Calculated properties

r2SCAN+rVV10 predicts that AlMe2Cl adsorbed on bare Ge(111), with adatoms and rest atoms (2×2) (adsorbed without dissociation, 0.60/nm²) (remark: this method missed its lab check; counts from the monomer, though the vapour can be largely dimers) has an adsorption energy (negative if bound) of -1.14 eV.
r2SCAN+rVV10 gives aniline adsorbed on α-cristobalite SiO2(101) with 4.9 single silanols per nm² (adsorbed without dissociation, 0.61/nm²) (remark: this method missed its lab check) an adsorption energy (negative if bound) of -0.85 eV.
RPA@PBEsol//r2SCAN+rVV10 gives SiH4/a-InGaZnO4 with 6.9 surface OH groups per nm² (adsorbed without dissociation, 0.86/nm²) (remark: not checked against measurements; one small patch, and a learned potential made the glass; the surface is metastable, as it has a lower form) an adsorption energy (negative if bound) of -0.24 eV.
HSE06-D3//r2SCAN+rVV10 predicts that ZrCl4 on Si0.5Ge0.5(100)-(2×1):Cl, one Cl on every dimer atom (adsorbed without dissociation, 0.82/nm²) (remark: not checked against measurements; one random arrangement of the alloy) has an adsorption energy (negative if bound) of -0.47 eV.
ωB97M-V//r2SCAN+rVV10 predicts that adsorption structure of PCl3 on bare, non-hydroxylated m-ZrO2(-111) (adsorbed without dissociation, 0.75/nm²) (remark: not checked against measurements; at best metastable, as a reacted form is lower in r2SCAN+rVV10) has an adsorption energy (negative if bound) of -1.06 eV.
r2SCAN+rVV10//rev-vdW-DF2 gives tmeda adsorbed on Ni/Si-terminated NiSi(111) (tmeda: tetramethylethylenediamine) (remark: the same calculation in rev-vdW-DF2 missed its lab check) an adsorption energy E_ads (negative = bound) of -1.97 eV and a formation energy E_f with respect to gaseous CH4, NH3 and H2 of 4.51 eV.
r2SCAN+rVV10 gives Si(OEt)4 adsorbed on 4H-SiC(0001), with one OH on each top Si atom (coverage 0.56 per nm², intact) (remark: not checked against measurements; an idealized termination) an adsorption energy (negative if bound) of -0.93 eV.
HSE06-D3//r2SCAN+rVV10 gives SiHMe3 adsorbed on fluorinated α-Al2O3(0001), with 15.3 bridging F per nm² (adsorbed without dissociation, 0.73/nm²) (remark: not checked against measurements) an adsorption energy (negative if bound) of -0.37 eV.
optB88-vdW//rev-vdW-DF2 predicts that H2 adsorbed on Mo(110) precovered with 1.8 CH2CHCH2 per nm² (1.12 nm² cell) (remark: the same calculation in rev-vdW-DF2 missed its lab check on clean surfaces) has an adsorption energy E_ads (negative = bound) of -0.34 eV.
RPBE-D3//r2SCAN+rVV10 predicts that AlCl3 adsorbate on the clean (110) face of rutile-structured SnO2 (adsorbed without dissociation, 0.78/nm²) (remark: not checked against measurements; partly dissociated, with a bond stretched by over 18%; depends on the slab's thickness; counts from the monomer, though the vapour can be largely dimers) has an adsorption energy (negative if bound) of -2.68 eV.
RPA+rSE@PBEsol//r2SCAN+rVV10 gives H2O on Si(111) terminated by one Cl atom per surface Si atom (adsorbed without dissociation, 0.87/nm²) (remark: not checked against measurements) an adsorption energy (negative if bound) of -0.14 eV.
RPBE//rev-vdW-DF2 predicts that Ta(CH3)3Cl2 adsorbed on the nitrogen-terminated (10-11) face of epsilon-phase TaN (remark: the same calculation in rev-vdW-DF2 missed its lab check; some starts fell apart, so it may be short-lived) has an adsorption energy E_ads (negative = bound) of -1.54 eV and a formation energy relative to Ta(s), CH4(g), HCl(g) and H2(g) of -0.48 eV.
HSE06-D3//r2SCAN+rVV10 predicts that BF3/β-Si3N4(0001) with 6.0 F nm⁻² and 6.0 NH nm⁻² (adsorbed without dissociation, 0.67/nm²) (remark: not checked against measurements) has an adsorption energy (negative if bound) of -0.28 eV.
r2SCAN+rVV10 predicts that thiophene adsorbed on bare monoclinic HfO2(-111) (adsorbed without dissociation, 0.76/nm²) (remark: not checked against measurements) has an adsorption energy (negative if bound) of -1.07 eV.
r2SCAN+rVV10 gives Pt(MeCp)Me3 adsorbed on bare TiN(111), ending in Ti (adsorbed without dissociation, 1.08/nm²) (remark: this method missed its lab check; partly dissociated, with a bond stretched by over 18%; the slab's magnetism is unchecked; the slab's magnetism is probably much exaggerated; at best metastable, as a reacted form is lower in r2SCAN+rVV10) an adsorption energy (negative if bound) of -2.78 eV.
RPBE//rev-vdW-DF2 gives MoF6 adsorbed on Si-terminated tetragonal MoSi2(112) precovered with 16.9 Si per nm² (1.24 nm² cell) (remark: the same calculation in rev-vdW-DF2 missed its lab check on clean surfaces; the layer rearranges into a lower form than its reference; the layer has a lower arrangement that the search missed) an adsorption energy E_ads (negative = bound) of -1.80 eV.
r2SCAN+rVV10//rev-vdW-DF2 gives BH2F adsorbed on the Rh(211) surface (remark: the same calculation in rev-vdW-DF2 missed its lab check; some starts fell apart, so it may be short-lived; the slab's lower magnetic state isn't used) an adsorption energy E_ads (negative = bound) of -2.43 eV and a formation energy E_f with respect to gaseous BH3, HF and H2 of -3.85 eV.
HSE06-D3//r2SCAN+rVV10 gives CoCp(CO)2 adsorbed on bare anatase TiO2(101) (coverage 0.86 per nm², intact) (remark: not checked against measurements) an adsorption energy (negative if bound) of -1.06 eV.
r2SCAN+rVV10 predicts that NbCl5 on the Ru(0001) surface covered by one monolayer of H occupying fcc threefold hollows (adsorbed without dissociation, 0.99/nm²) (remark: not checked against measurements) has an adsorption energy (negative if bound) of -0.62 eV.
ωB97M-V//r2SCAN+rVV10 predicts that TiCl4 on C-type (bixbyite) Y2O3(111) after fluorination to 3.1 bridging F per square nanometre (adsorbed without dissociation, 0.52/nm²) (remark: not checked against measurements; partly dissociated, with a bond stretched by over 18%; a bond of the surface opens) has an adsorption energy (negative if bound) of -2.96 eV.
r2SCAN+rVV10//rev-vdW-DF2 gives AlH3(N(CH3)3) adsorbed on Al-terminated RuAl(100) precovered with 1.9 tmm per nm² (1.07 nm² cell, tmm: trimethylenemethane) (remark: the same calculation in rev-vdW-DF2 missed its lab check on clean surfaces) an adsorption energy E_ads (negative = bound) of -2.36 eV and an E_ads − E_ads(clean surface), positive if weaker of -0.03 eV.
rev-vdW-DF2 predicts that CH3C(CH2)OH on Si-terminated CoSi2(111) (remark: this method missed its lab check) has an adsorption energy E_ads (negative = bound) of -0.81 eV and a formation energy E_f with respect to gaseous CH4, H2O and H2 of 2.53 eV.
rev-vdW-DF2//r2SCAN+rVV10 gives RuCp2 adsorbed on hydroxylated wurtzite ZnO(10-10), with 3.0 terminal OH, 3.0 bridging OH and 3.0 H2O per nm² (adsorbed without dissociation, 0.75/nm²) (remark: not checked against measurements) an adsorption energy (negative if bound) of -0.55 eV.
rev-vdW-DF2 gives CH2/Cu(111), clean surface (adsorbed without dissociation, 1.14/nm²) (remark: the same calculation in r2SCAN+rVV10 missed its lab check) an adsorption energy (negative if bound) of -3.31 eV.